Computed values

Within r²SCAN linear response, mean field, LaAc3Fe4O12 in Pmc21 is found to have a mean-field Néel temperature by linear response of 948 K.

Within r²SCAN linear response, mean field, SrLaCuCoO5 in P4mm is found to have a mean-field Néel temperature by linear response of 893 K.

potassium iron selenide (KFeSe2) in C2/c (transition: Néel) was studied in r²SCAN linear response, mean field, where its mean-field Néel temperature by linear response equals 1786 K.

copper iron sulfide (CuFe2S3) in Cc was studied in r²SCAN linear response, mean field, where its mean-field Néel temperature by linear response equals 1419 K.